Simulation summary

We ran r²SCAN+rVV10 on monoclinic CdCu$_2$GeTe$_2$Se$_2$ (C2, No. 5) and found that its average phonon frequency of the Cu atoms is 123 cm^-1, its average phonon frequency of the Cd atoms is 96 cm^-1, its average phonon frequency of the Ge atoms is 183 cm^-1, its average phonon frequency of the Te atoms is 117 cm^-1 and its average phonon frequency of the Se atoms is 154 cm^-1. When rhombohedral Ac$_2$SiI$_2$ (R$\bar{3}$m, No. 166) is calculated with r²SCAN+rVV10, the average phonon frequency of the Ac atoms is 77 cm^-1, the average phonon frequency of the Si atoms is 220 cm^-1 and the average phonon frequency of the I atoms is 71 cm^-1. When tetragonal Cr$_2$Sr$_3$O$_6$ (I4/mmm, No. 139) is calculated with r²SCAN+U, the mean phonon frequency is 300 cm^-1, the Debye temperature from the mean lattice vibrational frequency is 575 K, the maximum phonon gap is 12 cm^-1, the zero-point energy (ZPE) is 55.7 meV per atom and the isochoric specific heat capacity (298 K) is 0.487 J g⁻¹ K⁻¹. When rhombohedral PtZnLa$_2$O$_6$ (R$\bar{3}$, No. 148) is calculated with r2SCAN meta-GGA, the average phonon frequency of the La atoms is 123 cm^-1, the average phonon frequency of the Zn atoms is 191 cm^-1, the average phonon frequency of the Pt atoms is 195 cm^-1 and the average phonon frequency of the O atoms is 390 cm^-1. When delta-Y$_2$S$_3$ is calculated with r2SCAN meta-GGA, the average phonon frequency of the Y atoms is 144 cm^-1 and the average phonon frequency of the S atoms is 231 cm^-1. When CsCl-type InRh is calculated with r2SCAN meta-GGA, the average phonon frequency of the Rh atoms is 131 cm^-1 and the average phonon frequency of the In atoms is 143 cm^-1. We ran r2SCAN meta-GGA on monoclinic GdO$_2$ (C2/m, No. 12) and found that its average phonon frequency of the Gd atoms is 142 cm^-1 and its average phonon frequency of the O atoms is 401 cm^-1. We ran r²SCAN+rVV10 on tetragonal MnCoSe$_2$ (P$\bar{4}$m2, No. 115) and found that its mean phonon frequency is 152 cm^-1, its Debye temperature from the mean lattice vibrational frequency is 292 K, its maximum phonon gap is 31 cm^-1, its zero-point energy (ZPE) is 28.4 meV per atom and its isochoric specific heat capacity (298 K) is 0.348 J g⁻¹ K⁻¹. We ran r2SCAN meta-GGA on half-Heusler ScPdBi (F-43m) and found that its average phonon frequency of the Sc atoms is 188 cm^-1, its average phonon frequency of the Pd atoms is 128 cm^-1 and its average phonon frequency of the Bi atoms is 99 cm^-1. We ran r2SCAN meta-GGA on trigonal Al$_2$MgSi$_2$ (P$\bar{3}$m1, No. 164) and found that its average phonon frequency of the Mg atoms is 158 cm^-1, its average phonon frequency of the Al atoms is 260 cm^-1 and its average phonon frequency of the Si atoms is 272 cm^-1. When orthorhombic In$_2$BaTe$_2$S$_2$ (Cccm, No. 66) is calculated with r²SCAN+rVV10, the average phonon frequency of the Ba atoms is 76 cm^-1, the average phonon frequency of the In atoms is 119 cm^-1, the average phonon frequency of the Te atoms is 102 cm^-1 and the average phonon frequency of the S atoms is 211 cm^-1. When monoclinic AlPSe (C2/m, No. 12) is calculated with r²SCAN+rVV10, the average phonon frequency of the Al atoms is 309 cm^-1, the average phonon frequency of the P atoms is 253 cm^-1 and the average phonon frequency of the Se atoms is 149 cm^-1.